Within r²SCAN+rVV10, the reaction [C4H9S]* + HfCpCl3 → Cl* + [C4H9S]Hf(C5H5)Cl2 (HfCpCl3 = trichloro(cyclopentadienyl)hafnium) at a full inhibitor layer of butanethiol (bound by BuSH → C4H9S* + ½ H2; 6.1 per nm²) on pristine W(110) (1.48 nm² cell) (remark: not checked against measurements; an inhibitor lifts off the surface, over an unknown barrier; includes a rearrangement of the surface; the top may be a constrained point on the way into the layer) is found to have a ΔE‡ relative to the separated reactants of 2.65 eV.
The reaction O-H* + MoCl5 → O-MoCl4* + HCl at a full inhibitor layer of (dimethylamino)dimethyl(octyl)silane (bound by SiMe2(nOct)(NMe2) + H* → SiC10H23* + C2H7N; 2.8 per nm²), less one molecule per cell, on amorphous SiO₂ with 4.1 OH/nm² (1.45 nm² cell) was studied in optB88-vdW//r²SCAN+rVV10 (remark: not checked against measurements; one patch of a glass that a learned potential made; the reference layer relaxed to a lower form; the slab has a lower form), where its ΔE‡ relative to the separated reactants equals -0.12 eV, its Ea from the adsorbed state equals 0.78 eV, its change in transition-state energy on inhibition, inhibited minus uninhibited, most favourable site on each surface equals 0.51 eV, its ΔEr for forming the adsorbed products from the non-interacting reactants equals -0.15 eV and its ΔEr for non-interacting reactants going to non-interacting products equals -0.22 eV.
The reaction HfCl4 → HfCl3* + Cl* at a full inhibitor layer of (dimethylamino)trimethylsilane (bound by SiMe3(NMe2) → SiC5H14N* + ½ H2; 2.2 per nm²), less one molecule per cell, on bare Ru(10-10) (0.92 nm² cell) was studied in r²SCAN+rVV10 (remark: not checked against measurements; r2SCAN+rVV10's magnetism here may be an artefact), where its ΔE‡ relative to the separated reactants equals -3.38 eV, its Ea from the adsorbed state equals 0.23 eV, its change in transition-state energy on inhibition, inhibited minus uninhibited, most favourable site on each surface equals 0.70 eV and its ΔEr for forming the adsorbed products from the non-interacting reactants equals -3.66 eV.
The reaction Hf(NMe2)4 → HfC8H24N4(H)* (in which the surface's O-H bond parts, with what it took from the surface in brackets; Hf(NMe2)4 = tetrakis(dimethylamido)hafnium) at a full inhibitor layer of 1-hexyne (bound by BuCCH + OH* → C6H9* + H2O; 5.0 per nm²) on amorphous HfO₂ with 6.7 OH/nm² (1.19 nm² cell) was studied in rev-vdW-DF2//r²SCAN+rVV10 (remark: not checked against measurements; a higher saddle may lie on the way; an unconfirmed saddle; one patch of a glass that a learned potential made; the inhibitors move aside, over an unknown barrier), where its ΔE‡ relative to the separated reactants equals 2.32 eV and its Ea from the adsorbed state equals 3.01 eV.
The reaction Mo(CO)6 → Mo(CO)5* + CO* at a full inhibitor layer of butanal (bound by butanal → C4H7O* + ½ H2; 5.6 per nm²), less one molecule per cell, on bare TiN(100) surface (1.78 nm² cell) was studied in optB88-vdW//r²SCAN+rVV10 (remark: not checked against measurements; other bonds change too; the inhibitors move aside, over an unknown barrier), where its ΔE‡ relative to the separated reactants equals 1.15 eV, its Ea from the adsorbed state equals 1.81 eV, its change in transition-state energy on inhibition, inhibited minus uninhibited, most favourable site on each surface equals 1.97 eV and its ΔEr for forming the adsorbed products from the non-interacting reactants equals 0.44 eV.
Within r²SCAN+rVV10, the reaction [C4H3S]* + Ru(tmm)(CO)3 → [C4H3S]Ru(tmm)(CO)2* + CO (Ru(tmm)(CO)3 = tricarbonyl(trimethylenemethane)ruthenium) at a full inhibitor layer of thiophene (bound by thiophene → C4H3S* + ½ H2; 4.7 per nm²) on bare Cu(111) (1.48 nm² cell) (remark: not checked against measurements; a higher saddle may lie on the way; from a constrained structure, not a true saddle; other bonds change too; the constraint may raise the top) is found to have a ΔE‡ relative to the separated reactants of 1.73 eV and an Ea from the adsorbed state of 2.32 eV.